Calculations on the recoil ejection of Hf from the surface of a-HfO₂ with 6.7 OH per nm², modified by swapping OH for Cl at 1.7 per nm² (kick along the outward normal to the Hf atom, which has 6 Hf-O and 1 Hf-Cl bonds to the surface and lies 3.57 Å below the highest atom, 1.19 nm² cell at 0 K, one trajectory after a recoil of 12.68 eV, the departing fragment being the kicked atoms with any ligands that hung on them, less any that have broken away) with r2SCAN molecular dynamics (remark: may be off, as the trajectory didn't conserve energy well; a learned potential made the glass) yield an elevation gain of the departing fragment at 293.36 fs of 3.51 Å, an elevation gain of the departing fragment at 351.57 fs of 4.01 Å, an elevation gain of the departing fragment at 439.08 fs of 4.50 Å, an elevation gain of the departing fragment at 550.73 fs of 5.00 Å and an elevation gain of the departing fragment at 613.55 fs of 5.51 Å.

Calculations on the recoil ejection of Cl from the surface of α-quartz SiO2(0001) with 9.7 geminal silanols per nm², then modified (added HCl: 4.2 per nm²) (kick along the outward normal to the Cl atom, which has no covalent bonds to the surface and lies 1.03 Å below the highest atom, 1.44 nm² cell at 0 K, one trajectory after a recoil of 2.07 eV, the departing fragment being the kicked atoms with any ligands that hung on them, less any that have broken away) with r2SCAN molecular dynamics (remark: may be off, as the trajectory didn't conserve energy well) yield an elevation gain of the departing fragment at 16.3 fs of 0.53 Å, an elevation gain of the departing fragment at 32.8 fs of 1.02 Å, an elevation gain of the departing fragment at 52.3 fs of 1.54 Å, an elevation gain of the departing fragment at 73.3 fs of 2.02 Å, an elevation gain of the departing fragment at 98.8 fs of 2.52 Å and an elevation gain of the departing fragment at 125.8 fs of 3.02 Å.